{"compound": "FePd5P", "space_group": "P4/mmm", "method": "r2SCAN", "shear modulus [GPa]": 69.5, "Young's modulus [GPa]": 185, "Poisson ratio": 0.33, "density [g/cm³]": 10, "hydrostatic bulk modulus [GPa]": 184, "universal anisotropy index": 0.53}
{"compound": "full-Heusler Co2CrSi", "method": "r2SCAN", "bulk modulus [GPa]": 245}
{"compound": "Mg2CoIn8", "space_group": "P4/mmm", "method": "r2SCAN", "mean Bader charge (Mg) [e]": 1.46, "mean Bader charge (Co) [e]": -0.43, "mean Bader charge (In) [e]": -0.31}
{"compound": "Hf2SnN", "space_group": "R3m", "method": "r2SCAN", "absorption of a small sphere in water (400 to 700 nm) [μm²/μm³]": 15, "absorption of a small sphere in water (700 to 1350 nm) [μm²/μm³]": 5.7}
{"compound": "Ba2AuTe2F2", "space_group": "P-4m2", "method": "r2SCAN+rVV10", "field gradient Vzz (Ba) [×10²¹ V/m²]": 5.88, "field gradient's asymmetry (Ba)": 0.37, "quadrupole coupling size (Ba) [MHz]": 33.5, "highest NQR line (Ba) [MHz]": 17.1, "field gradient Vzz (Te) [×10²¹ V/m²]": -33.1, "field gradient's asymmetry (Te)": 0.55}
{"compound": "La6MgSn2S14", "space_group": "P3", "method": "r2SCAN shifted to the HSE06 gap", "refractive index at long wavelengths": 2.50, "electronic permittivity": 6.25, "refractive index at 589 nm": 2.65, "birefringence at long wavelengths": 0.001, "birefringence at 589 nm": 0.007, "Abbe number": 13}
{"compound": "Zr5TaGe4", "space_group": "P4/m", "method": "r2SCAN", "volume [Å³/atom]": 19}
{"compound": "K2LiU2S6", "space_group": "C2/m", "method": "r2SCAN+rVV10", "net magnetic moment [μB/atom]": 0.3}
{"compound": "TmPdSn", "space_group": "Pnma", "method": "r2SCAN", "volume [Å³/atom]": 21}
{"compound": "Na3Tl3CrBr8", "space_group": "C2/m", "method": "r2SCAN+U+rVV10", "energy above hull [meV/atom]": 45, "density [g/cm³]": 4.85, "formation energy with spin-orbit coupling [eV/atom]": -1.218}
{"compound": "Au8Zn2Ga", "space_group": "C2/m", "method": "r2SCAN", "mean Bader basin volume (Au) [Å³]": 19.1, "mean Bader basin volume (Zn) [Å³]": 10.9, "mean Bader basin volume (Ga) [Å³]": 12.6}
{"compound": "K2Co3ScF12", "space_group": "C2/m", "method": "r2SCAN+U", "electron mass (along a) [m_e]": 12, "electron mass (along b) [m_e]": 34}